Calculations on Mn15O16 (I4_1/amd) with r²SCAN+U yield a formation energy from the elements of -2.0 eV per atom.

With r²SCAN+rVV10, we obtain for Ga4SbAs3 (I-42m) a magnetic moment per atom of 0.0 μB/atom.

Calculations on the (01-1) surface of Zr7Sn15TaTcO48 (P1) with r²SCAN yield a surface energy γ of 1.1 J/m2.

With HSE, we obtain for Mg6CoO7 (R-3) (remark: the magnetic order is undecided) a highest magnetic moment on any atom of 2.62 μB, a magnetization of 0.27 T and an energy advantage of parallel spin alignment over the best alternative arrangement of 0.0 meV per magnetic atom.